First-principles data

Formula; Symmetry; Method; Remark; Formation energy from the elements [eV/atom]
GdPd2Ga3; P6/mmm; DFT-HSE06; -; -0.9
PtS2O8; C2/m; DFT-r2SCAN; doubtful: it includes the strain energy of another functional's geometry; -1.1
BaP; P-6m2; RPA@r2SCAN; -; -1.1
CoRhAl; F-43m; PET-OMat-S (machine-learned potential); -; -0.1
Nb4TiC4; I4/m; DFT-r2SCAN; -; -0.8
RuCo2PtRh2Al6; Pmm2; DFT-HSE06; -; -1.0
HfPd2Cu; P4/mmm; DFT-PBEsol; -; -0.5
ScCoC2; Amm2; DFT-PBEsol; -; -0.4
V2Ru3; I4/mmm; DFT (LDA); doubtful: it includes the strain energy of another functional's geometry; -0.1
TbCrPb; Pnma; DFT-PBE; -; -0.1
MgCdZn4S6; P3m1; PET-OMAD-S (machine-learned potential); -; -0.9
InAg2Sb; P4/mmm; DFT-PBEsol; -; 0.2
CrRh4NiZn2; P4/mmm; DFT-PBEsol; -; -0.1
ordered GaAs0.2Sb0.8; I-4; SevenNet-0+D3(BJ) (machine-learned potential); -; -0.1
Sn4GaS8; F-43m; optB86b-vdW; doubtful: it includes the strain energy of another functional's geometry; -0.5
In2GaSb3; C2/c; DFT-HSE06; doubtful: it includes the strain energy of another functional's geometry; 0.0